DFT results

Sr2ZrAlO6 (Fm-3m) by DFT-r2SCAN => energy of formation -3.26 eV per atom
tetragonal ScZr₂ZnN (P4/mmm) by SG4 => bulk modulus 141 GPa
orthorhombic LaNi₃Zn₂ (Cmmm) by DFT-r2SCAN => density 8.091 g/cm³, mean distance to the nearest neighbour 2.565 Å, lattice constant a 5.189 Å, lattice constant b 8.669 Å, lattice constant c 4.068 Å, mean distance from the Zn site to its 8 nearest neighbours 2.547 Å
orthorhombic Ta₃Nb₂Bi (Cmmm) by SevenNet-l3i5 (machine-learned potential) (remark: doubtful: it relaxed to a cell whose proportions differ from the given one's by over 8%) => transverse speed of sound in a polycrystal 1.116 km/s, elastic Debye temperature 141.4 K